Simulation summary

[PBEsol (partly with r2SCAN force constants) + T-matrix and Boltzmann transport] bixbyite In2O3 (space group Ia-3, #206), As incorporated on the In sublattice (As_In), indium site of S6 point symmetry, charge q = +2, scattering from mobile carriers omitted, [defect] = 1 × 10²⁶ m⁻³, temperature 300 K, relaxation-time approx. (remark: the same calculation in r2SCAN missed its lab check on dopants that give free carriers; the defect's scattering is probably a little low): phonon frequency (below which 50% of the heat is carried) = 1.4 THz, phonon mean free path (below which 50% of the heat is carried) = 130 nm